First-principles data

Crystal, Case, Theory, Remark, Mixing energy relative to isostructural As2Se3 and As2S3 sheets [meV atom⁻¹]
As2Se2S, nanosheet, WC, doubtful: it includes the strain energy of another functional's geometry, -5.497
As4SeS5, sheet, MACE-MPA-0 (machine-learned potential), -, -0.680